Calculated properties

galena (PbS); DFT-PBE; longitudinal speed of sound in a polycrystal: 3.575 km/s; transverse speed of sound in a polycrystal: 2.034 km/s; elastic Debye temperature: 224.2 K [experimental value: longitudinal speed of sound = 3450 m/s, or 3.45 km/s (300 K, ultrasonic pulse-echo), transverse speed of sound = 1910 m/s (NaCl type), Debye temperature = 225 K (NaCl type, calorimetric)]
δ-Ni$_{2}$Al$_{3}$ [P$\bar{3}$m1], (0001) surface, d$_{slab}$ = 14.8 Å; DFT-PBE; surface energy: 1.69 J/m²
hexagonal diamond Si, (10$\bar{1}$0) surface, 6.6 Å thick hydrogen-passivated film; revTPSS (remark: doubtful: it includes the strain energy of another functional's geometry); surface energy relative to the bulk and H2 molecules: 0.103 J/m²
orthorhombic LiBiSeTe [Pmn2$_{1}$], (100) surface, d$_{slab}$ = 4.5 Å; HSE06@PBE; ionization potential: 5.20 eV
RhCuAl2 [Pmm2]; DFT-PBEsol; density of states within about 0.4 eV of the Fermi level: 0.305 states/eV per atom
tetragonal InGa$_{2}$P$_{3}$ [I$\bar{4}$m2]; DFT (LDA) (remark: doubtful: it includes the strain energy of another functional's geometry); formation energy: -0.32 eV per atom
orthorhombic TiTaCo$_{2}$Si$_{2}$ [Pmn2$_{1}$]; DFT-PBEsol; volume: 12.8 Å³ per atom
cubic SrTiO3 [Pm-3m], Ni substituting for Ti, 1 in 8; DFT-PBEsol; lattice constant a: 3.872 Å; mean distance from the doped site to its 6 nearest neighbours: 1.893 Å; change in volume per atom: -1.546 %
orthorhombic InGaP$_{2}$ [Pmn2$_{1}$], (100) surface, d$_{slab}$ = 4.0 Å; DFT-PBEsol; mean distance to the nearest neighbour: 2.344 Å; distance between the film's outermost nuclei: 2.530 Å; shortest distance between two atoms: 2.288 Å
In4Ga2Se5S [Cm], sheet, 1 layer; PBE+D3(BJ) (remark: doubtful); ionization potential: 5.94 eV
Pd [Fm-3m], Cu substituting for Pd, 12.5% Cu; WC; density of states within about 0.4 eV of the Fermi level: 1.321 states/eV per atom
BiSbTe$_{3}$, neutral Bi-on-Sb antisite defect (BiSb) in a sheet, simulation box of 20 atoms; SCAN; ionization potential: 5.37 eV